Relaxed structures from a DFT study of the ligand transfer F* + SiCl(CH3)3 → Cl* + SiF(CH3)3, which hands Cl to a top Hf atom (originally bonded to 5 F and 3 O) on fluorinated monoclinic HfO2(-111), with 18.3 F per nm²

They can include metastable forms and reference structures, such as a clean host or a free molecule. Learned potentials proposed many of the starting structures, and made any amorphous part.

A slab (C3ClF48H9Hf36O48Si), relaxed in r2SCAN+rVV10 with the first 48 atoms held:
146
Lattice="11.8704 0 0 -4.9449 11.0328 0 0 0 27.5" pbc="T T F"
F 9.338 1.95 6.002
F 3.736 5.632 6
F -1.868 9.308 6
F 6.496 1.331 6.55
F 0.893 5.012 6.549
F 7.156 8.689 6.55
F 2.478 2.904 6.79
F 8.741 6.584 6.793
F 3.136 10.257 6.793
F -0.059 2.375 6.91
F 6.208 6.051 6.912
F 0.603 9.726 6.913
F 7.902 3.656 7.112
F 2.297 7.333 7.113
F -3.308 11.009 7.113
F 10.588 0.273 7.436
F 4.982 3.952 7.436
F -0.624 7.63 7.437
O 4.238 0.622 7.831
Hf 9.644 2.478 7.787
O -1.368 4.301 7.831
Hf 4.039 6.155 7.787
O 4.898 7.978 7.832
Hf -1.566 9.832 7.786
Hf 6.326 0.195 8.047
Hf 0.721 3.875 8.045
Hf 6.986 7.552 8.046
Hf 3.796 2.488 8.232
Hf -1.809 6.166 8.234
Hf 4.457 9.844 8.233
F 8.348 0.873 8.5
F 2.743 4.551 8.499
F -2.862 8.229 8.502
Hf 0.484 0.349 8.714
Hf 6.749 4.027 8.713
Hf 1.143 7.705 8.713
F 1.806 2.053 8.871
O 5.873 2.157 8.941
F 8.072 5.729 8.873
O 0.267 5.835 8.941
F 2.467 9.407 8.875
O 6.533 9.512 8.942
O -0.677 2.062 9.205
O 5.588 5.74 9.205
O -0.017 9.419 9.206
O 8.494 3.226 9.455
O 2.889 6.904 9.455
O -2.716 10.583 9.456
O 3.809 2.91 10.175
O -1.791 6.593 10.168
O 4.473 10.263 10.179
O 6.608 0.211 10.496
O 0.999 3.883 10.487
O 7.261 7.559 10.479
O 0.208 0.25 10.818
O 6.48 3.924 10.816
O 0.869 7.605 10.815
Hf 5.485 1.984 11.11
Hf -0.095 5.649 11.088
Hf 6.167 9.325 11.1
O 4.206 0.422 11.264
Hf -0.292 2.314 11.299
O -1.401 4.1 11.256
Hf 5.967 5.985 11.289
O 4.874 7.773 11.274
Hf 0.372 9.674 11.305
O 9.626 1.682 11.536
Hf 8.537 3.474 11.498
O 4.017 5.365 11.51
Hf 2.922 7.148 11.512
O -1.57 9.039 11.547
Hf -2.68 10.825 11.515
Hf 8.355 0.11 11.72
Hf 2.753 3.808 11.734
Hf -2.861 7.483 11.706
O 1.762 1.849 11.981
O 8.022 5.527 11.979
O 2.416 9.201 11.988
O 1.637 5.584 12.348
O -3.959 9.254 12.332
O 7.243 1.903 12.363
O -1.181 6.526 12.63
O 4.451 2.889 12.659
O 5.095 10.197 12.668
O -0.256 2.602 13.337
O 5.97 6.163 13.346
O 0.431 9.987 13.355
O 2.632 0.045 13.609
O 8.869 3.712 13.607
O 3.305 7.407 13.593
O -3.244 7.282 13.836
F 0.164 0.069 13.907
O 2.348 3.624 13.866
F 0.798 7.432 13.916
O 3.045 10.944 13.863
Hf 1.471 1.765 14.07
Hf 7.728 5.437 14.073
Hf 2.147 9.103 14.098
F 6.423 3.684 14.166
F -0.137 4.903 14.319
F 6.175 8.516 14.29
F 5.473 1.321 14.419
Hf 7.618 1.892 14.593
Hf -1.187 6.954 14.567
Hf 5.143 10.617 14.62
Hf 4.378 3.305 14.664
Hf 1.889 5.607 14.744
Hf -3.651 9.248 14.732
O 9.658 1.477 14.794
O -1.555 8.842 14.881
O 3.949 5.206 14.956
Hf 4.841 6.991 15.038
Hf -0.742 10.689 15.047
Hf -1.412 3.315 15.06
F 3.177 1.798 15.385
F -2.379 5.477 15.37
F 3.933 9.148 15.371
F 0.302 2.101 15.684
F 6.614 5.875 15.691
F 0.991 9.485 15.695
F 8.378 3.281 15.922
F 2.631 7.139 15.873
F 6.605 10.108 15.94
F -2.824 10.681 15.932
F 0.142 6.558 16.008
F 7.224 0.889 16.156
F 1.731 4.454 16.239
F 8.155 8.057 16.216
F 5.329 3.1 16.32
F -1.064 3.848 16.834
F 4.519 0.132 16.85
F 5.088 7.458 16.854
Cl 9.788 0.385 17.675
H 1.786 9.834 17.86
H 6.625 1.816 18.301
H 3.043 8.836 18.623
C 2.381 9.694 18.761
Si 8.28 0.192 19.172
C 7.269 1.743 19.177
H 7.908 2.629 19.215
H 1.691 9.463 19.578
H 6.634 1.751 20.068
C 9.274 0.009 20.73
H 4.992 10.176 20.679
H 9.883 0.895 20.915
H 3.66 10.907 21.584

A slab (C3ClF48H9Hf36O48Si), relaxed in r2SCAN+rVV10 with the first 48 atoms held:
146
Lattice="11.8704 0 0 -4.9449 11.0328 0 0 0 27.5" pbc="T T F"
F 9.338 1.95 6.002
F 3.736 5.632 6
F -1.868 9.308 6
F 6.496 1.331 6.55
F 0.893 5.012 6.549
F 7.156 8.689 6.55
F 2.478 2.904 6.79
F 8.741 6.584 6.793
F 3.136 10.257 6.793
F -0.059 2.375 6.91
F 6.208 6.051 6.912
F 0.603 9.726 6.913
F 7.902 3.656 7.112
F 2.297 7.333 7.113
F -3.308 11.009 7.113
F 10.588 0.273 7.436
F 4.982 3.952 7.436
F -0.624 7.63 7.437
O 4.238 0.622 7.831
Hf 9.644 2.478 7.787
O -1.368 4.301 7.831
Hf 4.039 6.155 7.787
O 4.898 7.978 7.832
Hf -1.566 9.832 7.786
Hf 6.326 0.195 8.047
Hf 0.721 3.875 8.045
Hf 6.986 7.552 8.046
Hf 3.796 2.488 8.232
Hf -1.809 6.166 8.234
Hf 4.457 9.844 8.233
F 8.348 0.873 8.5
F 2.743 4.551 8.499
F -2.862 8.229 8.502
Hf 0.484 0.349 8.714
Hf 6.749 4.027 8.713
Hf 1.143 7.705 8.713
F 1.806 2.053 8.871
O 5.873 2.157 8.941
F 8.072 5.729 8.873
O 0.267 5.835 8.941
F 2.467 9.407 8.875
O 6.533 9.512 8.942
O -0.677 2.062 9.205
O 5.588 5.74 9.205
O -0.017 9.419 9.206
O 8.494 3.226 9.455
O 2.889 6.904 9.455
O -2.716 10.583 9.456
O 3.809 2.91 10.175
O -1.791 6.593 10.167
O 4.473 10.263 10.179
O 6.608 0.21 10.497
O 0.999 3.883 10.487
O 7.261 7.558 10.48
O 0.208 0.25 10.819
O 6.48 3.924 10.816
O 0.87 7.606 10.816
Hf 5.484 1.984 11.11
Hf -0.095 5.649 11.088
Hf 6.167 9.326 11.101
O 4.205 0.422 11.265
Hf -0.292 2.315 11.298
O -1.402 4.1 11.254
Hf 5.967 5.986 11.289
O 4.874 7.773 11.276
Hf 0.373 9.675 11.307
O 9.625 1.681 11.537
Hf 8.537 3.474 11.497
O 4.017 5.366 11.51
Hf 2.921 7.149 11.512
O -1.57 9.04 11.548
Hf -2.68 10.825 11.515
Hf 8.355 0.109 11.722
Hf 2.753 3.808 11.733
Hf -2.86 7.482 11.706
O 1.762 1.85 11.981
O 8.022 5.526 11.979
O 2.417 9.202 11.991
O 1.636 5.584 12.347
O -3.959 9.254 12.334
O 7.242 1.902 12.362
O -1.181 6.524 12.63
O 4.452 2.891 12.659
O 5.095 10.198 12.669
O -0.257 2.604 13.336
O 5.971 6.161 13.346
O 0.433 9.988 13.357
O 2.629 0.044 13.612
O 8.868 3.709 13.607
O 3.301 7.403 13.592
O -3.243 7.281 13.836
F 0.163 0.074 13.906
O 2.349 3.626 13.865
F 0.795 7.434 13.918
O 3.046 10.945 13.869
Hf 1.471 1.768 14.067
Hf 7.729 5.436 14.073
Hf 2.145 9.103 14.102
F 6.421 3.683 14.171
F -0.135 4.904 14.323
F 6.181 8.516 14.29
F 5.47 1.325 14.422
Hf 7.62 1.894 14.59
Hf -1.189 6.955 14.567
Hf 5.145 10.619 14.621
Hf 4.375 3.308 14.666
Hf 1.891 5.611 14.74
Hf -3.647 9.251 14.729
O 9.661 1.478 14.802
O -1.551 8.844 14.877
O 3.948 5.21 14.955
Hf 4.843 6.994 15.036
Hf -1.411 3.317 15.062
Hf -0.742 10.692 15.052
F 3.173 1.8 15.384
F -2.377 5.473 15.37
F 3.942 9.139 15.361
F 0.306 2.108 15.683
F 6.617 5.877 15.691
F 0.998 9.499 15.702
F 8.375 3.287 15.919
F 2.622 7.147 15.869
F 6.612 10.113 15.938
F -2.816 10.677 15.936
F 0.133 6.562 16.012
F 7.217 0.912 16.163
F 1.729 4.461 16.237
F 8.161 8.059 16.214
F 5.313 3.11 16.329
F -1.076 3.833 16.845
F 4.515 0.143 16.853
F 5.084 7.451 16.854
Cl 9.768 0.279 17.673
H 1.56 10.204 18.018
H 6.817 2.215 18.198
H 8.263 2.912 18.948
H 2.668 9.13 18.901
C 2.14 10.085 18.932
C 7.498 2.138 19.044
Si 8.262 0.457 19.177
H 1.436 10.054 19.768
H 6.93 2.341 19.956
C 9.258 0.275 20.735
H 9.998 1.071 20.825
H 4.838 10.351 20.754
H 8.601 0.323 21.607

A slab (C3ClF48H9Hf36O48Si), relaxed in r2SCAN+rVV10 with the first 48 atoms held:
146
Lattice="11.8704 0 0 -4.9449 11.0328 0 0 0 27.5" pbc="T T F"
F 9.338 1.95 6.002
F 3.736 5.632 6
F -1.868 9.308 6
F 6.496 1.331 6.55
F 0.893 5.012 6.549
F 7.156 8.689 6.55
F 2.478 2.904 6.79
F 8.741 6.584 6.793
F 3.136 10.257 6.793
F -0.059 2.375 6.91
F 6.208 6.051 6.912
F 0.603 9.726 6.913
F 7.902 3.656 7.112
F 2.297 7.333 7.113
F -3.308 11.009 7.113
F 10.588 0.273 7.436
F 4.982 3.952 7.436
F -0.624 7.63 7.437
O 4.238 0.622 7.831
Hf 9.644 2.478 7.787
O -1.368 4.301 7.831
Hf 4.039 6.155 7.787
O 4.898 7.978 7.832
Hf -1.566 9.832 7.786
Hf 6.326 0.195 8.047
Hf 0.721 3.875 8.045
Hf 6.986 7.552 8.046
Hf 3.796 2.488 8.232
Hf -1.809 6.166 8.234
Hf 4.457 9.844 8.233
F 8.348 0.873 8.5
F 2.743 4.551 8.499
F -2.862 8.229 8.502
Hf 0.484 0.349 8.714
Hf 6.749 4.027 8.713
Hf 1.143 7.705 8.713
F 1.806 2.053 8.871
O 5.873 2.157 8.941
F 8.072 5.729 8.873
O 0.267 5.835 8.941
F 2.467 9.407 8.875
O 6.533 9.512 8.942
O -0.677 2.062 9.205
O 5.588 5.74 9.205
O -0.017 9.419 9.206
O 8.494 3.226 9.455
O 2.889 6.904 9.455
O -2.716 10.583 9.456
O 3.81 2.913 10.171
O -1.794 6.592 10.172
O 4.471 10.269 10.172
O 6.6 0.2 10.478
O 0.997 3.878 10.477
O 7.261 7.558 10.479
O 0.212 0.251 10.816
O 6.476 3.929 10.815
O 0.872 7.606 10.815
Hf 5.506 1.971 11.087
Hf -0.101 5.649 11.088
Hf 6.162 9.328 11.09
O 4.212 0.419 11.271
Hf -0.292 2.311 11.297
O -1.393 4.096 11.264
Hf 5.973 5.989 11.297
O 4.871 7.775 11.271
Hf 0.368 9.665 11.297
O 9.632 1.684 11.535
Hf 8.53 3.47 11.514
O 4.027 5.361 11.537
Hf 2.924 7.146 11.514
O -1.58 9.039 11.534
Hf -2.68 10.825 11.513
Hf 8.342 0.133 11.717
Hf 2.737 3.808 11.715
Hf -2.868 7.486 11.716
O 1.761 1.851 11.991
O 8.024 5.53 11.986
O 2.421 9.206 11.989
O 7.244 1.903 12.327
O 1.64 5.579 12.329
O -3.967 9.258 12.333
O 4.431 2.863 12.636
O -1.171 6.541 12.639
O 5.09 10.221 12.64
O -0.264 2.547 13.354
O 6.004 6.229 13.354
O 0.394 9.897 13.353
O 2.648 0.044 13.608
O 8.932 3.738 13.597
O 3.313 7.403 13.61
F 0.168 0.05 13.943
O 2.367 3.619 13.861
F 6.439 3.724 13.938
O -3.237 7.297 13.857
F 0.838 7.398 13.945
O 3.024 10.976 13.858
Hf 1.49 1.755 14.089
Hf 7.761 5.431 14.084
Hf 2.151 9.112 14.085
F 5.494 1.204 14.304
F -0.103 4.891 14.319
F 6.155 8.572 14.311
Hf 4.447 3.279 14.568
Hf -1.156 6.961 14.575
Hf 5.101 10.641 14.578
Hf 7.508 1.886 14.793
Hf 1.919 5.571 14.776
Hf -3.692 9.253 14.76
O 9.601 1.475 14.98
Hf -1.413 3.299 15.033
O 4.011 5.146 14.965
Hf 4.858 6.976 15.033
O -1.603 8.826 14.972
Hf -0.752 10.651 15.036
F 3.255 1.824 15.377
F -2.351 5.51 15.378
F 3.908 9.183 15.378
F 0.338 2.126 15.694
F 6.602 5.793 15.691
F 0.996 9.47 15.691
F 8.307 3.402 15.893
F 2.729 7.05 15.921
F -2.898 10.741 15.908
F 5.788 2.834 16.001
F 0.176 6.538 16.016
F 6.43 10.217 16.015
F 7.353 0.718 16.261
F 1.761 4.425 16.267
F 8.013 8.108 16.254
F 4.51 0.146 16.818
F -1.1 3.837 16.814
F 5.199 7.529 16.808
H 5.153 4.592 17.609
H 8.265 5.345 17.677
C 5.091 4.803 18.677
C 8.057 5.665 18.697
H 7.725 6.706 18.666
H 4.741 5.83 18.799
Cl 7.336 2.602 19.131
H 4.355 4.127 19.116
H 8.993 5.612 19.257
Si 6.762 4.577 19.468
C 6.666 4.831 21.306
H 6.372 5.859 21.531
H 5.933 4.162 21.761
H 7.632 4.645 21.778
